{"formula": "amorphous In-Zn oxide (In:Zn = 1:5)", "case": "O atom (bonded to 2 In and 2 Zn; 2.99 Å from the defect) at interstitial H (charge +1; as a hydroxyl; nearest metals Zn at 2.3 Å, Zn at 2.4 Å, Zn at 2.5 Å, Zn at 2.6 Å and Zn at 3.1 Å)", "xc": "LAK on r²SCAN geometries", "remark": "such values missed their lab check; a learned potential made the glass; the sign means little, as η is near 1", "¹⁷O quadrupole coupling constant (C_Q) [MHz]": -2.20}
{"formula": "a-InGaZnO (In:Ga:Zn = 1:4:1)", "case": "O atom (bonded to 1 In and 2 Ga; 3.22 Å from the defect) at an O vacancy holding one H (charge -1; as H on metal; the missing O was bonded to 1 In, 1 Ga and 1 Zn; nearest metals Ga at 1.5 Å, In at 1.8 Å, Zn at 2.3 Å, In at 3.4 Å and Ga at 3.6 Å)", "xc": "LAK on r²SCAN geometries", "remark": "such values missed their lab check; a learned potential made the glass; metals trap two of the electrons, and in HSE06 such forms are almost never as stable as charge +1", "¹⁷O quadrupole coupling constant (C_Q) [MHz]": 5.99}